- Sc3Pt3CuGe2 [P-62m], (10-10) surface, 22.7 Å film: HISS WF 4.00 eV
- BiIn$_2$Ti$_5$ [I4/mmm], (100) slab, 8.4 Å slab: vdW-DF3-opt2 WF 4.23 eV
- In$_4$ZnBa [Cmcm], (110) slab, 13.5 Å slab: PBEsol WF 3.23 eV
- MnV$_3$ [Fm-3m], (110) slab, 4.1 Å slab: MVS WF 4.74 eV